Computed values

crystal, symmetry, theory, result
Al2Rh4FeSc, #123, r2SCAN, states at the Fermi level per eV per atom of its element (Sc 3d) 0.078; states at the Fermi level per eV per atom of its element (Fe 3d) 0.38; states at the Fermi level per eV per atom of its element (Rh 4d) 0.19; states at the Fermi level per eV per atom of its element (Al 3p) 0.092
L12-ordered Pd3Co, -, r2SCAN, states at the Fermi level per eV per atom of its element (Co 3d) 0.64; states at the Fermi level per eV per atom of its element (Pd 4d) 0.76
Ba8Sb5S, #82, r²SCAN+rVV10, states at the Fermi level per eV per atom of its element (Ba 5d) 0.25; states at the Fermi level per eV per atom of its element (Sb 5s) 0.006; states at the Fermi level per eV per atom of its element (Sb 5p) 1.38; states at the Fermi level per eV per atom of its element (S 3p) 0.053
Hf8C4N3, #12, r2SCAN, states at the Fermi level per eV per atom of its element (Hf 5d) 0.30; states at the Fermi level per eV per atom of its element (C 2p) 0.095; states at the Fermi level per eV per atom of its element (N 2p) 0.082
PtRh3Y2Ge4, #115, r2SCAN, states at the Fermi level per eV per atom of its element (Y 4d) 0.53; states at the Fermi level per eV per atom of its element (Rh 4d) 0.37; states at the Fermi level per eV per atom of its element (Pt 5d) 0.23; states at the Fermi level per eV per atom of its element (Ge 4s) 0.019; states at the Fermi level per eV per atom of its element (Ge 4p) 0.27
CuYLa, #107, r2SCAN, states at the Fermi level per eV per atom of its element (La 5d) 1.46; states at the Fermi level per eV per atom of its element (La 4f) 0.11; states at the Fermi level per eV per atom of its element (Y 4d) 0.99; states at the Fermi level per eV per atom of its element (Cu 3d) 0.17
Zn5AgMg6, #65, r2SCAN, states at the Fermi level per eV per atom of its element (Ag 4d) 0.027; states at the Fermi level per eV per atom of its element (Zn 3d) 0.004
CePdSn, P-62m, r2SCAN, states at the Fermi level per eV per atom of its element (Ce 5d) 0.33; states at the Fermi level per eV per atom of its element (Ce 4f) 0.19; states at the Fermi level per eV per atom of its element (Pd 4d) 0.085; states at the Fermi level per eV per atom of its element (Sn 5s) 0.026; states at the Fermi level per eV per atom of its element (Sn 5p) 0.16